DFT-PBEsol gives tetragonal KGaTe$_{2}$ (I-42d, #122) an atomic volume of 35 Å³/atom. r²SCAN50 predicts that SiGe3 (R3m) (+3% biaxial strain in the (0001) plane) has an atomic volume of 22 Å³/atom. PET-OMat-S (machine-learned potential) predicts that orthorhombic NbVRh$_{4}$Sn$_{2}$ (Cmmm, #65) (remark: not the ground state) has an atomic volume of 16 Å³/atom. HSEsol+SOC predicts that rhombohedral Pb$_{4}$SnSe$_{2}$Te$_{3}$ (R3m, #160) (under biaxial strain of -1.5% in the (0001) plane) has an atomic volume of 30 Å³/atom. PBE0 gives monoclinic Sc$_{2}$InBN$_{4}$ (Pm, #6) an atomic volume of 12 Å³/atom. MACE-MPA-0 (machine-learned potential) gives tetragonal TiZrGe$_{2}$As$_{2}$ (P4mm, #99) an atomic volume of 18 Å³/atom. DFT (LDA) gives ZrSSe (P3m1) an atomic volume of 22 Å³/atom. DFT-HSE06 predicts that Hg3SnSeTe3 (P4/mmm) has an atomic volume of 28 Å³/atom. HSE06+D3(BJ) gives orthorhombic CuZnCl$_{3}$ (Cmc2$_{1}$, #36) an atomic volume of 21 Å³/atom. MACE-MPA-0+D3(BJ) (machine-learned potential) gives triclinic Na$_{2}$TlBiI$_{4}$Br$_{2}$ (P1, #1) an atomic volume of 38 Å³/atom. DFT-PBEsol gives tetragonal Ni$_{2}$Au (I4/mmm, #139) an atomic volume of 13 Å³/atom. HISS predicts that rhombohedral Ca$_{2}$RhPt$_{3}$ (R-3m, #166) has an atomic volume of 18 Å³/atom. DFT-HSE06 predicts that orthorhombic In$_{2}$BiO$_{2}$ (Fmmm, #69) has an atomic volume of 19 Å³/atom. GFN1-xTB (tight binding) predicts that hexagonal SnGe (P-6m2, #187) has an atomic volume of 28 Å³/atom. PBEsol+U+D4 gives BaMgOS (P63mc) an atomic volume of 22 Å³/atom. r²SCAN+rVV10 predicts that rhombohedral Zn$_{2}$HfTiO$_{6}$ (R3, #146) has an atomic volume of 11 Å³/atom. DFT-HSE06 predicts that tetragonal LaSb$_{2}$O$_{4}$I (P4/mmm, #123) has an atomic volume of 18 Å³/atom. DFT-HSE06 gives trigonal Fe$_{2}$Al$_{3}$ (P-3m1, #164) (remark: not the ground state) an atomic volume of 15 Å³/atom. PET-OMAD-S (machine-learned potential) predicts that Cs3RbS2 (P-4m2) has an atomic volume of 42 Å³/atom. LAK gives tetragonal Pt$_{5}$Au (P4/mmm, #123) an atomic volume of 17 Å³/atom. DFT-HSE06 predicts that tetragonal CaMgRh$_{2}$N$_{2}$ (P4/mmm, #123) has an atomic volume of 14 Å³/atom. HSEsol gives Ba2ScO3F (P4/nmm) an atomic volume of 16 Å³/atom. HSEsol gives cubic NiAlGe (F-43m, #216) an atomic volume of 14 Å³/atom. DFT (LDA) predicts that cubic Hf$_{3}$TaCN$_{3}$ (Pm-3m, #221) has an atomic volume of 11 Å³/atom.